Compound, Case, Theory, Remark, log10 of the relative uptake rate on Cu(111) versus ZnO at 150 °C, log10 of the relative uptake rate on Cu(111) versus ZnO at 250 °C, log10 of the relative uptake rate on Cu(111) versus ZnO at 350 °C
"bare Cu(111) versus hydroxylated wurtzite ZnO(0001), with 5.6 bridging OH per nm²", "initial uptake of (cyclopentadienyl)tris(dimethylamido)hafnium with no inhibitor, precursor at 10 Pa", transition-state theory on rev-vdW-DF2//r2SCAN+rVV10 (no better than guessing on published processes), "this method missed its lab check on sticking probabilities; first steps on ideal surfaces, not a film's selectivity; this approach missed its lab check on selectivity; uptake on Cu(111) may be too high", -1.6, -2.5, -3.1